Computed values

Compound, Symmetry, Method, V/N [Å³/atom]
NaOsO3, Pm-3m, DFT (r2SCAN), 11.3